Calculated properties

tantalum tungsten oxide TaWO4 (Cmmm) | DFT-PBEsol | formation enthalpy: -2.3 eV/atom
barium tantalum indium silicide BaTaInSi2 (Cmmm) | DFT-PBE | formation enthalpy: 0.0 eV/atom